Calculated properties

According to GGA-PBE, ordered PbS0.5Se0.5 in R-3m, #166 (+3% biaxial strain parallel to (0001)) has a lowest optical phonon frequency at Γ (imaginary shown as negative) of -38.17 cm^-1.
According to SevenNet-l3i5 (machine-learned potential), HfZr2Nb2N5 in I4mm, #107 has a lowest optical phonon frequency at Γ (imaginary shown as negative) of 71.90 cm^-1.
According to SevenNet-0 (machine-learned potential), Ag2NiSn in Pmm2, #25 has a lowest optical phonon frequency at Γ (imaginary shown as negative) of 48.93 cm^-1.
At the PET-OMat-S (machine-learned potential) level, Ca2SbTaO6 in I4/m, #87 shows a lowest optical phonon frequency at Γ (imaginary shown as negative) of -186.0 cm^-1.
According to MACE-MPA-0 (machine-learned potential), Y2Sc5N7 in Immm, #71 has a lowest optical phonon frequency at Γ (imaginary shown as negative) of 113.4 cm^-1.
According to PET-OMat-S (machine-learned potential), Mg3Sn in P63/mmc has a lowest optical phonon frequency at Γ (imaginary shown as negative) of 74.90 cm^-1.
At the PET-OMat-S (machine-learned potential) level, ordered CdS0.5Te0.5 in P3m1, #156 (+1% biaxial strain parallel to (0001)) shows a lowest optical phonon frequency at Γ (imaginary shown as negative) of 32.38 cm^-1.
According to PBE+D3(BJ), HfSnSSe3 in P3m1, #156 (at p = 1.5 GPa) has a lowest optical phonon frequency at Γ (imaginary shown as negative) of 30.23 cm^-1.